## UNaKCsCl6 (F-43m)
PBEsol+U results
remark: doubtful: it includes the strain energy of another functional's geometry
mixing energy relative to Cs2NaUCl6 and K2NaUCl6 in the Fm-3m structure: 0.416 meV/atom